Computed values

At the DFT-LDA level, an uncharged 180° domain wall in an SnS-type monolayer of Ge2STe (Ge and S above, Ge and Te below) (started on a row with a lower metal, two walls per 10 cells) (remark: not checked against measurements; the wall may be at a saddle, and functionals differ widely) shows a σ_DW (negative if stripe domains are more stable) of 56.77 meV/Å, a domain-wall width from the steepest row-to-row gradient of 4.6 Å and a peak polar displacement between the walls normalised to that of the uniformly polarised layer of 0.98.